Relaxed structures from a DFT study of these cases:
- (1,3-cyclohexadiene)(p-cymene)ruthenium adsorbed on a full inhibitor layer of acetylacetone (enol) (bound by Hacac → C5H7O2* + ½ H2; 3.4 per nm²) on bare TiN(100)
- the reaction [C5H7O2]* + Ru(cymene)(chd) → [C5H7O2]Ru(cymene)* + chd (Ru(cymene)(chd) = (1,3-cyclohexadiene)(p-cymene)ruthenium) at a full inhibitor layer of acetylacetone (enol) (bound by Hacac → C5H7O2* + ½ H2; 3.4 per nm²) on bare TiN(100)
- the reaction Ru(cymene)(chd) → Ru(cymene)* + chd* (Ru(cymene)(chd) = (1,3-cyclohexadiene)(p-cymene)ruthenium) at a full inhibitor layer of acetylacetone (enol) (bound by Hacac → C5H7O2* + ½ H2; 3.4 per nm²) on bare TiN(100)
- the reaction Ru(cymene)(chd) → Ru(chd)* + cymene* (Ru(cymene)(chd) = (1,3-cyclohexadiene)(p-cymene)ruthenium) at a full inhibitor layer of acetylacetone (enol) (bound by Hacac → C5H7O2* + ½ H2; 3.4 per nm²) on bare TiN(100)
- (1,3-cyclohexadiene)(p-cymene)ruthenium adsorbed on a full inhibitor layer of acetylacetone (enol) (bound by Hacac → C5H7O2* + ½ H2; 3.4 per nm²), less one molecule per cell, on bare TiN(100)
- the reaction [C5H7O2]* + Ru(cymene)(chd) → [C5H7O2]Ru(cymene)* + chd (Ru(cymene)(chd) = (1,3-cyclohexadiene)(p-cymene)ruthenium) at a full inhibitor layer of acetylacetone (enol) (bound by Hacac → C5H7O2* + ½ H2; 3.4 per nm²), less one molecule per cell, on bare TiN(100)
- the reaction Ru(cymene)(chd) → Ru(cymene)* + chd* (Ru(cymene)(chd) = (1,3-cyclohexadiene)(p-cymene)ruthenium) at a full inhibitor layer of acetylacetone (enol) (bound by Hacac → C5H7O2* + ½ H2; 3.4 per nm²), less one molecule per cell, on bare TiN(100)
- the reaction Ru(cymene)(chd) → Ru(chd)* + cymene* (Ru(cymene)(chd) = (1,3-cyclohexadiene)(p-cymene)ruthenium) at a full inhibitor layer of acetylacetone (enol) (bound by Hacac → C5H7O2* + ½ H2; 3.4 per nm²), less one molecule per cell, on bare TiN(100)

They can include metastable forms and reference structures, such as a clean host or a free molecule. Learned potentials proposed many of the starting structures, and made any amorphous part.

A slab (C46H64N80O12RuTi80), relaxed in r2SCAN+rVV10 with the first 80 atoms held:
283
Lattice="13.3585 0 0 0 13.3585 0 0 0 30" pbc="T T F"
N 0 0 6
N 6.679 0 6
Ti 4.676 0.668 6
Ti 11.355 0.668 6
N 2.672 1.336 6
N 9.351 1.336 6
Ti 0.668 2.004 6
Ti 7.347 2.004 6
N 5.343 2.672 6
N 12.023 2.672 6
Ti 3.34 3.34 6
Ti 10.019 3.34 6
N 1.336 4.008 6
N 8.015 4.008 6
Ti 6.011 4.676 6
Ti 12.691 4.676 6
N 4.008 5.343 6
N 10.687 5.343 6
Ti 2.004 6.011 6
Ti 8.683 6.011 6
N 0 6.679 6
N 6.679 6.679 6
Ti 4.676 7.347 6
Ti 11.355 7.347 6
N 2.672 8.015 6
N 9.351 8.015 6
Ti 0.668 8.683 6
Ti 7.347 8.683 6
N 5.343 9.351 6
N 12.023 9.351 6
Ti 3.34 10.019 6
Ti 10.019 10.019 6
N 1.336 10.687 6
N 8.015 10.687 6
Ti 6.011 11.355 6
Ti 12.691 11.355 6
N 4.008 12.023 6
N 10.687 12.023 6
Ti 2.004 12.691 6
Ti 8.683 12.691 6
Ti 0 0 8.112
Ti 6.679 0 8.112
N 4.676 0.668 8.112
N 11.355 0.668 8.112
Ti 2.672 1.336 8.112
Ti 9.351 1.336 8.112
N 0.668 2.004 8.112
N 7.347 2.004 8.112
Ti 5.343 2.672 8.112
Ti 12.023 2.672 8.112
N 3.34 3.34 8.112
N 10.019 3.34 8.112
Ti 1.336 4.008 8.112
Ti 8.015 4.008 8.112
N 6.011 4.676 8.112
N 12.691 4.676 8.112
Ti 4.008 5.343 8.112
Ti 10.687 5.343 8.112
N 2.004 6.011 8.112
N 8.683 6.011 8.112
Ti 0 6.679 8.112
Ti 6.679 6.679 8.112
N 4.676 7.347 8.112
N 11.355 7.347 8.112
Ti 2.672 8.015 8.112
Ti 9.351 8.015 8.112
N 0.668 8.683 8.112
N 7.347 8.683 8.112
Ti 5.343 9.351 8.112
Ti 12.023 9.351 8.112
N 3.34 10.019 8.112
N 10.019 10.019 8.112
Ti 1.336 10.687 8.112
Ti 8.015 10.687 8.112
N 6.011 11.355 8.112
N 12.691 11.355 8.112
Ti 4.008 12.023 8.112
Ti 10.687 12.023 8.112
N 2.004 12.691 8.112
N 8.683 12.691 8.112
N -0.001 0.002 10.243
N 6.677 0.001 10.24
Ti 4.639 0.657 10.22
Ti 11.32 0.656 10.221
Ti 0.702 2.003 10.23
Ti 7.379 2.004 10.226
N 5.343 2.672 10.236
N 12.023 2.672 10.238
Ti 3.308 3.336 10.231
Ti 9.988 3.337 10.228
Ti 6.046 4.687 10.215
Ti 12.726 4.687 10.217
N 4.009 5.341 10.24
N 10.689 5.341 10.24
Ti 1.982 6.023 10.225
Ti 8.661 6.023 10.224
Ti 4.671 7.353 10.232
Ti 11.352 7.353 10.232
Ti 0.695 8.667 10.225
Ti 7.375 8.668 10.223
N 5.344 9.351 10.241
N 12.023 9.351 10.242
Ti 3.312 10.036 10.225
Ti 9.994 10.037 10.226
Ti 6.017 11.349 10.232
Ti 12.696 11.35 10.235
Ti 2.026 12.683 10.23
Ti 8.706 12.68 10.226
N 2.672 1.333 10.271
N 9.352 1.332 10.263
N 1.336 4.011 10.26
N 8.015 4.011 10.258
N 6.672 6.686 10.258
N 13.351 6.685 10.261
N 2.678 8.016 10.262
N 9.358 8.016 10.261
N 1.33 10.687 10.264
N 8.01 10.686 10.263
N 4.015 12.017 10.26
N 10.695 12.017 10.263
Ti 5.341 2.674 12.204
Ti 12.019 2.673 12.205
Ti 4.007 5.352 12.219
Ti 10.685 5.352 12.218
Ti 5.344 9.349 12.221
Ti 12.024 9.351 12.223
Ti 6.678 13.348 12.215
Ti 0.001 13.351 12.221
N 4.702 0.674 12.324
N 11.379 0.675 12.326
N 0.654 1.997 12.348
N 7.331 1.998 12.338
N 5.985 4.672 12.306
N 12.665 4.67 12.313
N 2.019 6.009 12.301
N 8.699 6.008 12.302
N 4.672 7.345 12.327
N 11.353 7.346 12.326
N 0.655 8.686 12.296
N 7.335 8.686 12.292
N 3.353 10.01 12.297
N 10.033 10.014 12.299
N 6.015 11.353 12.326
N 12.693 11.355 12.33
N 1.991 12.696 12.311
N 8.667 12.692 12.302
Ti 2.679 1.331 12.432
Ti 9.344 1.333 12.408
N 3.359 3.352 12.358
N 10.036 3.351 12.358
Ti 1.345 4.003 12.393
Ti 8.022 4.005 12.388
Ti 0.005 6.673 12.406
Ti 6.688 6.673 12.397
Ti 2.677 8.019 12.426
Ti 9.358 8.019 12.422
Ti 1.335 10.681 12.429
Ti 8.015 10.68 12.429
Ti 4.004 12.024 12.407
Ti 10.683 12.028 12.413
O 9.463 1.213 14.382
O 2.847 1.251 14.427
O 1.12 4.175 14.37
O 7.759 4.183 14.366
O 6.592 6.768 14.392
O 13.267 6.75 14.4
O 2.623 8.039 14.375
O 9.305 8.044 14.366
O 1.347 10.644 14.378
O 8.029 10.639 14.379
O 4.053 11.987 14.37
O 10.727 12.001 14.393
H 5.707 2.151 14.87
H 12.474 2.136 14.98
C 0.226 3.942 15.244
C 6.827 3.946 15.2
H 0.813 1.883 15.329
H 7.39 1.879 15.283
H 10.486 3.422 15.401
C 10.104 1.333 15.476
C 6.529 2.507 15.508
C 6.118 6.323 15.481
C 12.833 6.307 15.507
C 3.428 1.274 15.561
C 13.315 2.504 15.582
C 2.317 8.104 15.605
C 9.004 8.1 15.598
C 1.459 10.472 15.63
C 8.15 10.468 15.631
C 4.309 12.28 15.575
C 10.97 12.34 15.589
H 3.474 3.405 15.686
C 6.091 4.959 15.831
C 12.857 4.953 15.886
H 4.908 8.02 15.933
H 5.528 10.56 15.922
H 3.268 6.221 15.959
H 9.991 6.237 15.959
H 11.603 7.994 15.961
H 12.161 10.614 16.012
H 0.445 12.316 16.027
H 7.112 12.298 16.038
C 4.117 0.196 16.134
C 10.787 0.281 16.1
C 10.08 2.693 16.109
C 1.836 9.263 16.235
C 8.531 9.258 16.235
C 3.308 2.553 16.349
H 9.054 3.01 16.297
H 8.284 6.225 16.326
H 1.583 6.268 16.427
C 9.188 6.835 16.39
C 2.506 6.851 16.417
C 5.615 7.359 16.439
C 4.766 11.144 16.442
H 6.191 2.36 16.533
C 12.317 7.34 16.466
C 11.413 11.238 16.507
C 1.19 11.672 16.496
C 7.88 11.671 16.494
H 13.019 2.373 16.624
H 3.917 10.473 16.604
H 2.104 12.264 16.589
H 8.784 12.282 16.56
H 2.295 2.657 16.743
H 5.482 4.678 16.682
H 6.465 7.981 16.736
H 10.554 10.589 16.707
H 12.305 4.681 16.778
H 13.159 7.973 16.759
H 10.64 2.728 17.039
H 4.469 0.335 17.149
H 11.174 0.474 17.094
H 4.004 2.584 17.187
H 5.158 6.927 17.327
H 1.767 9.227 17.316
H 8.464 9.219 17.317
H 11.868 6.902 17.355
H 9.389 7.032 17.444
H 5.144 11.477 17.407
H 2.771 7.073 17.451
H 0.867 11.39 17.498
H 7.584 11.392 17.505
H 11.802 11.612 17.452
H 8.475 1.364 17.898
H 7.513 3.644 18.084
H 10.507 4.656 18.197
H 7.16 5.797 18.446
H 11.85 2.562 18.792
C 8.207 1.758 18.873
C 7.651 3.051 18.982
H 4.998 4.472 18.978
H 9.741 12.93 19.003
C 10.732 4.457 19.243
C 11.437 3.24 19.533
C 7.235 6.033 19.51
H 6.728 6.988 19.668
H 12.099 6.004 19.843
H 8.291 6.146 19.756
H 10.427 6.519 19.798
H 8.405 12.227 19.914
C 9.165 13.014 19.925
C 8.528 1.008 20.035
C 5.113 4.779 20.021
C 11.074 5.682 20.074
C 7.301 3.613 20.248
H 4.576 5.721 20.155
Ru 9.453 3.027 20.255
C 6.598 4.944 20.366
H 4.639 4.021 20.646
H 9.827 12.825 20.77
C 11.474 2.926 20.922
C 8.166 1.547 21.3
H 11.896 1.995 21.285
C 7.559 2.822 21.394
H 6.674 5.248 21.416
C 10.936 5.352 21.564
C 10.765 3.858 21.75
H 10.064 5.858 21.987
H 11.807 5.711 22.13
H 8.406 0.998 22.203
H 7.347 3.236 22.373
H 10.596 3.545 22.779

A slab (C46H64N80O12RuTi80), relaxed in r2SCAN+rVV10 with the first 80 atoms held:
283
Lattice="13.3585 0 0 0 13.3585 0 0 0 30" pbc="T T F"
N 0 0 6
N 6.679 0 6
Ti 4.676 0.668 6
Ti 11.355 0.668 6
N 2.672 1.336 6
N 9.351 1.336 6
Ti 0.668 2.004 6
Ti 7.347 2.004 6
N 5.343 2.672 6
N 12.023 2.672 6
Ti 3.34 3.34 6
Ti 10.019 3.34 6
N 1.336 4.008 6
N 8.015 4.008 6
Ti 6.011 4.676 6
Ti 12.691 4.676 6
N 4.008 5.343 6
N 10.687 5.343 6
Ti 2.004 6.011 6
Ti 8.683 6.011 6
N 0 6.679 6
N 6.679 6.679 6
Ti 4.676 7.347 6
Ti 11.355 7.347 6
N 2.672 8.015 6
N 9.351 8.015 6
Ti 0.668 8.683 6
Ti 7.347 8.683 6
N 5.343 9.351 6
N 12.023 9.351 6
Ti 3.34 10.019 6
Ti 10.019 10.019 6
N 1.336 10.687 6
N 8.015 10.687 6
Ti 6.011 11.355 6
Ti 12.691 11.355 6
N 4.008 12.023 6
N 10.687 12.023 6
Ti 2.004 12.691 6
Ti 8.683 12.691 6
Ti 0 0 8.112
Ti 6.679 0 8.112
N 4.676 0.668 8.112
N 11.355 0.668 8.112
Ti 2.672 1.336 8.112
Ti 9.351 1.336 8.112
N 0.668 2.004 8.112
N 7.347 2.004 8.112
Ti 5.343 2.672 8.112
Ti 12.023 2.672 8.112
N 3.34 3.34 8.112
N 10.019 3.34 8.112
Ti 1.336 4.008 8.112
Ti 8.015 4.008 8.112
N 6.011 4.676 8.112
N 12.691 4.676 8.112
Ti 4.008 5.343 8.112
Ti 10.687 5.343 8.112
N 2.004 6.011 8.112
N 8.683 6.011 8.112
Ti 0 6.679 8.112
Ti 6.679 6.679 8.112
N 4.676 7.347 8.112
N 11.355 7.347 8.112
Ti 2.672 8.015 8.112
Ti 9.351 8.015 8.112
N 0.668 8.683 8.112
N 7.347 8.683 8.112
Ti 5.343 9.351 8.112
Ti 12.023 9.351 8.112
N 3.34 10.019 8.112
N 10.019 10.019 8.112
Ti 1.336 10.687 8.112
Ti 8.015 10.687 8.112
N 6.011 11.355 8.112
N 12.691 11.355 8.112
Ti 4.008 12.023 8.112
Ti 10.687 12.023 8.112
N 2.004 12.691 8.112
N 8.683 12.691 8.112
N -0.001 0.003 10.241
N 6.678 0.003 10.24
Ti 4.642 0.658 10.216
Ti 11.322 0.658 10.216
Ti 0.699 2.008 10.233
Ti 7.378 2.009 10.231
N 5.344 2.672 10.236
N 12.024 2.672 10.235
Ti 3.307 3.339 10.23
Ti 9.987 3.339 10.228
Ti 6.046 4.686 10.221
Ti 12.726 4.685 10.222
N 4.008 5.341 10.242
N 10.688 5.342 10.241
Ti 1.981 6.018 10.23
Ti 8.661 6.02 10.228
Ti 4.669 7.352 10.232
Ti 11.349 7.353 10.232
Ti 0.693 8.665 10.225
Ti 7.372 8.665 10.223
N 5.342 9.351 10.241
N 12.022 9.351 10.241
Ti 3.311 10.033 10.223
Ti 9.991 10.032 10.222
Ti 12.694 11.35 10.231
Ti 6.013 11.35 10.23
Ti 2.026 12.681 10.226
Ti 8.705 12.681 10.223
N 2.672 1.332 10.261
N 9.352 1.332 10.259
N 1.336 4.01 10.27
N 8.015 4.01 10.268
N 6.671 6.684 10.259
N 13.351 6.684 10.261
N 2.676 8.015 10.264
N 9.356 8.015 10.263
N 1.329 10.686 10.261
N 8.008 10.687 10.258
N 4.014 12.017 10.258
N 10.694 12.016 10.255
Ti 5.35 2.671 12.208
Ti 12.027 2.67 12.208
Ti 4.007 5.352 12.218
Ti 10.687 5.353 12.217
Ti 5.341 9.351 12.22
Ti 12.021 9.352 12.221
Ti 0.002 13.351 12.222
Ti 6.682 13.351 12.22
N 4.703 0.671 12.307
N 11.381 0.67 12.305
N 3.355 3.345 12.342
N 10.034 3.345 12.339
N 5.988 4.669 12.326
N 12.666 4.668 12.326
N 2.017 6.007 12.31
N 8.697 6.009 12.306
N 4.671 7.348 12.326
N 11.35 7.349 12.327
N 0.653 8.691 12.3
N 7.332 8.691 12.295
N 3.351 10.015 12.293
N 10.029 10.015 12.289
N 6.013 11.357 12.323
N 12.693 11.357 12.326
N 1.989 12.694 12.305
N 8.668 12.694 12.302
Ti 2.667 1.34 12.392
Ti 9.344 1.34 12.387
N 0.652 1.991 12.364
N 7.332 1.992 12.365
Ti 1.333 4.01 12.431
Ti 8.016 4.013 12.425
Ti 0.003 6.675 12.412
Ti 6.682 6.677 12.407
Ti 2.669 8.021 12.43
Ti 9.348 8.023 12.431
Ti 1.328 10.683 12.423
Ti 8.005 10.684 12.414
Ti 4 12.029 12.397
Ti 10.677 12.029 12.39
O 2.949 1.162 14.378
O 9.628 1.15 14.374
O 1.208 4.087 14.424
O 7.907 4.111 14.411
O 6.641 6.709 14.368
O 13.317 6.69 14.374
O 2.661 8.06 14.381
O 9.335 8.074 14.382
O 1.387 10.666 14.372
O 8.055 10.668 14.355
O 4.106 11.917 14.397
O 10.78 11.903 14.388
H 11.816 3.122 14.79
H 5.111 3.131 14.857
C 10.609 1.385 15.148
C 3.905 1.39 15.184
H 3.419 3.479 15.208
H 10.13 3.475 15.168
C 10.963 2.819 15.415
C 4.25 2.825 15.469
C 4.598 12.368 15.475
C 11.292 12.362 15.453
C 0.67 4.07 15.578
C 7.365 4.087 15.562
C 6.427 6.418 15.581
C 13.098 6.403 15.588
C 2.57 8.248 15.633
C 9.24 8.27 15.633
C 1.715 10.616 15.597
C 8.383 10.634 15.581
H 0.72 1.941 15.73
H 7.4 1.958 15.708
C 4.642 0.375 15.811
C 11.359 0.373 15.767
H 11.882 8.123 15.944
H 5.809 10.671 15.936
H 12.484 10.657 15.928
H 0.759 12.495 15.949
H 3.598 6.413 16.04
H 5.201 8.129 15.95
H 7.38 12.484 15.951
C 6.661 5.151 16.142
H 10.251 6.428 16.052
C 13.33 5.139 16.156
C 2.203 9.464 16.232
C 8.871 9.489 16.225
H 9.101 12.534 16.222
C 0.856 2.808 16.38
C 7.548 2.824 16.358
H 11.291 2.973 16.443
C 5.105 11.338 16.439
C 11.79 11.338 16.427
C 1.543 11.882 16.392
C 8.214 11.91 16.354
H 2.46 12.475 16.353
H 4.562 2.978 16.503
C 2.856 7.06 16.51
C 9.525 7.093 16.521
C 5.973 7.548 16.458
C 12.646 7.538 16.459
H 12.004 0.666 16.588
H 1.946 6.466 16.625
H 0.138 8.206 16.621
H 6.82 8.224 16.611
H 5.262 0.657 16.654
H 8.572 2.762 16.74
H 8.612 6.511 16.668
H 4.257 10.718 16.742
H 10.935 10.733 16.741
H 1.881 2.755 16.759
H 0.177 2.76 17.231
H 6.872 2.786 17.209
H 6.339 5.012 17.167
H 13.009 5.005 17.183
H 2.29 9.511 17.312
H 8.956 9.54 17.305
H 5.569 11.776 17.32
H 12.263 11.78 17.3
H 5.614 7.209 17.427
H 12.272 7.2 17.425
H 1.318 11.679 17.44
H 8.074 11.733 17.42
H 3.193 7.356 17.503
H 9.882 7.402 17.503
H 9.947 4.387 17.694
H 10.096 0.296 18.07
H 7.719 0.924 18.343
H 5.618 1.649 18.742
C 10.165 4.613 18.74
H 10.821 5.496 18.724
H 11.701 3.024 18.786
H 8.006 4.702 18.875
H 12.357 0.154 19.114
C 9.666 0.319 19.066
C 8.31 0.701 19.22
C 10.898 3.454 19.385
C 8.873 4.911 19.508
H 6.384 3.007 19.584
C 5.735 2.14 19.711
H 8.808 5.977 19.771
H 5.506 12.731 19.842
H 12.044 11.943 19.856
H 4.744 2.483 20.017
C 11.935 13.023 19.994
C 10.496 0.039 20.178
Ru 9.592 2.07 20.411
C 7.749 0.81 20.524
C 6.299 1.175 20.748
C 11.122 3.483 20.802
C 8.794 4.054 20.756
C 5.459 13.253 20.802
H 12.529 13.31 20.863
H 4.412 0.127 21.008
H 12.047 3.181 21.282
H 7.855 4.131 21.303
C 9.931 0.176 21.477
C 8.563 0.506 21.642
C 9.962 3.827 21.555
H 5.82 12.57 21.573
H 6.246 1.662 21.729
H 10.553 0.006 22.349
H 8.151 0.611 22.639
H 9.957 3.796 22.639

A slab (C41H57N80O10RuTi80), relaxed in r2SCAN+rVV10 with the first 80 atoms held:
269
Lattice="13.3585 0 0 0 13.3585 0 0 0 30" pbc="T T F"
N 0 0 6
N 6.679 0 6
Ti 4.676 0.668 6
Ti 11.355 0.668 6
N 2.672 1.336 6
N 9.351 1.336 6
Ti 0.668 2.004 6
Ti 7.347 2.004 6
N 5.343 2.672 6
N 12.023 2.672 6
Ti 3.34 3.34 6
Ti 10.019 3.34 6
N 1.336 4.008 6
N 8.015 4.008 6
Ti 6.011 4.676 6
Ti 12.691 4.676 6
N 4.008 5.343 6
N 10.687 5.343 6
Ti 2.004 6.011 6
Ti 8.683 6.011 6
N 0 6.679 6
N 6.679 6.679 6
Ti 4.676 7.347 6
Ti 11.355 7.347 6
N 2.672 8.015 6
N 9.351 8.015 6
Ti 0.668 8.683 6
Ti 7.347 8.683 6
N 5.343 9.351 6
N 12.023 9.351 6
Ti 3.34 10.019 6
Ti 10.019 10.019 6
N 1.336 10.687 6
N 8.015 10.687 6
Ti 6.011 11.355 6
Ti 12.691 11.355 6
N 4.008 12.023 6
N 10.687 12.023 6
Ti 2.004 12.691 6
Ti 8.683 12.691 6
Ti 0 0 8.112
Ti 6.679 0 8.112
N 4.676 0.668 8.112
N 11.355 0.668 8.112
Ti 2.672 1.336 8.112
Ti 9.351 1.336 8.112
N 0.668 2.004 8.112
N 7.347 2.004 8.112
Ti 5.343 2.672 8.112
Ti 12.023 2.672 8.112
N 3.34 3.34 8.112
N 10.019 3.34 8.112
Ti 1.336 4.008 8.112
Ti 8.015 4.008 8.112
N 6.011 4.676 8.112
N 12.691 4.676 8.112
Ti 4.008 5.343 8.112
Ti 10.687 5.343 8.112
N 2.004 6.011 8.112
N 8.683 6.011 8.112
Ti 0 6.679 8.112
Ti 6.679 6.679 8.112
N 4.676 7.347 8.112
N 11.355 7.347 8.112
Ti 2.672 8.015 8.112
Ti 9.351 8.015 8.112
N 0.668 8.683 8.112
N 7.347 8.683 8.112
Ti 5.343 9.351 8.112
Ti 12.023 9.351 8.112
N 3.34 10.019 8.112
N 10.019 10.019 8.112
Ti 1.336 10.687 8.112
Ti 8.015 10.687 8.112
N 6.011 11.355 8.112
N 12.691 11.355 8.112
Ti 4.008 12.023 8.112
Ti 10.687 12.023 8.112
N 2.004 12.691 8.112
N 8.683 12.691 8.112
N 0.002 0.001 10.243
N 6.678 0.005 10.243
Ti 4.642 0.662 10.223
Ti 11.32 0.652 10.223
Ti 0.7 2.004 10.229
Ti 7.376 2.011 10.233
N 5.343 2.675 10.241
N 12.022 2.668 10.236
Ti 3.31 3.335 10.234
Ti 9.989 3.329 10.231
Ti 6.042 4.694 10.225
Ti 12.722 4.682 10.213
N 4.007 5.341 10.245
N 10.688 5.338 10.238
Ti 1.982 6.022 10.229
Ti 8.657 5.998 10.214
Ti 11.377 7.342 10.219
Ti 4.67 7.352 10.236
N 9.358 8.015 10.233
Ti 0.695 8.674 10.228
Ti 7.341 8.656 10.207
N 12.031 9.35 10.236
N 5.339 9.352 10.24
Ti 3.321 10.028 10.23
Ti 10.027 10.047 10.207
N 8.01 10.689 10.236
Ti 12.7 11.349 10.229
Ti 5.989 11.361 10.224
Ti 2.033 12.681 10.23
Ti 8.71 12.708 10.218
N 2.672 1.334 10.27
N 9.351 1.338 10.27
N 1.336 4.01 10.263
N 8.012 4.006 10.261
N -0.001 6.684 10.258
N 6.671 6.681 10.258
N 2.678 8.015 10.272
N 1.334 10.687 10.266
N 4.011 12.019 10.263
N 10.695 12.021 10.255
Ti 5.34 2.676 12.214
Ti 12.011 2.669 12.206
Ti 10.683 5.346 12.216
Ti 4.005 5.356 12.227
Ti 9.351 8.017 12.206
Ti 5.352 9.346 12.226
Ti 12.021 9.353 12.22
Ti 8.02 10.683 12.209
Ti 13.357 13.348 12.218
Ti 6.68 13.353 12.22
N 4.701 0.676 12.328
N 11.379 0.671 12.327
N 0.65 1.995 12.338
N 7.329 1.997 12.348
N 5.986 4.674 12.327
N 12.663 4.67 12.296
N 2.015 6.005 12.32
N 8.709 6.024 12.319
N 4.678 7.346 12.349
N 11.332 7.351 12.344
N 0.654 8.685 12.306
N 7.361 8.703 12.333
N 3.357 10.011 12.307
N 10.013 9.995 12.337
N 12.691 11.352 12.326
N 1.992 12.696 12.307
N 8.663 12.679 12.322
Ti 2.672 1.329 12.43
Ti 9.356 1.326 12.434
N 3.352 3.355 12.366
N 10.036 3.352 12.36
Ti 1.336 3.997 12.387
Ti 8.024 4.003 12.392
Ti 0.01 6.676 12.385
Ti 6.703 6.679 12.403
Ti 2.677 8.025 12.441
Ti 1.343 10.683 12.428
N 6.039 11.345 12.354
Ti 4.008 12.024 12.413
Ti 10.683 12.019 12.404
O 2.776 1.266 14.418
O 9.481 1.257 14.428
O 1.007 4.102 14.405
O 7.791 4.176 14.389
O 13.237 6.692 14.388
O 6.761 6.802 14.408
O 2.585 8.065 14.405
O 1.34 10.677 14.379
O 4.042 12.033 14.375
O 10.64 11.984 14.355
H 12.152 2.084 14.878
H 5.533 2.372 14.92
C -0.001 3.853 15.132
H 0.516 1.768 15.156
H 7.197 1.883 15.234
C 6.871 4.005 15.246
H 10.884 7.566 15.19
C 12.493 6.189 15.287
C 13.041 2.408 15.438
C 6.427 2.596 15.521
C 6.282 6.406 15.514
C 9.813 1.144 15.648
C 3.281 1.279 15.585
H 1.988 5.944 15.649
C 2.092 8.063 15.578
C 1.278 10.441 15.624
C 10.613 12.129 15.614
C 4.259 12.323 15.588
H 3.318 3.408 15.74
C 12.5 4.839 15.654
H 4.82 7.907 15.842
H 9.661 3.261 15.892
C 6.244 5.064 15.921
C 11.551 7.148 15.952
H 5.859 10.972 16.002
H 0.119 12.199 16.011
H 11.904 10.488 16.053
C 3.962 0.204 16.174
C 1.542 9.192 16.206
H 10.201 10.134 16.205
C 2.183 6.767 16.338
H 12.137 7.983 16.344
H 4.252 10.338 16.344
C 10.283 13.326 16.256
C 3.099 2.547 16.377
H 11.759 4.519 16.376
C 5.681 7.484 16.369
C 10.955 10.9 16.404
C 4.878 11.231 16.416
H 12.784 2.271 16.491
C 9.645 2.366 16.514
H 6.409 8.288 16.481
C 0.903 11.609 16.494
H 6.123 2.453 16.559
H 1.773 12.265 16.597
H 2.056 2.651 16.684
H 3.19 6.637 16.742
H 5.633 4.821 16.782
H 10.965 6.703 16.753
H 8.679 2.337 17.027
H 8.612 9.144 17.117
H 4.268 0.335 17.205
H 1.474 6.731 17.167
H 10.413 -0.001 17.331
H 10.416 2.421 17.284
H 3.726 2.57 17.268
H 1.316 9.092 17.261
H 5.382 7.137 17.358
H 11.001 11.072 17.479
H 0.579 11.301 17.488
H 4.99 11.509 17.462
H 8.797 6.733 17.609
H 8.594 11.469 17.949
H 8.931 4.614 18.111
C 8.461 8.798 18.134
H 12.242 9.092 18.154
C 8.564 7.416 18.415
H 7.024 11.487 18.748
H 11.961 6.683 18.806
C 8.073 11.202 18.869
H 6.573 4.974 18.958
C 9.31 4.634 19.136
H 10.318 5.052 19.127
C 11.992 8.793 19.165
C 8.19 9.737 19.16
H 9.365 3.598 19.477
C 11.863 7.432 19.59
C 8.362 6.913 19.733
H 8.485 11.799 19.685
Ru 9.967 8.487 19.772
H 11.591 10.812 19.946
C 6.959 4.88 19.976
C 8.386 5.436 20.046
H 6.943 3.823 20.249
C 11.633 9.748 20.159
C 8.033 9.239 20.478
H 6.286 5.419 20.646
C 8.09 7.843 20.757
H 0.117 6.852 20.895
C 12.387 6.997 20.944
H 8.746 5.338 21.077
H 11.961 6.021 21.193
H 7.887 9.938 21.293
C 11.217 9.161 21.398
H 7.975 7.495 21.777
C 12.021 8.033 22.014
H 10.754 9.837 22.115
H 12.923 8.436 22.493
H 11.432 7.571 22.811
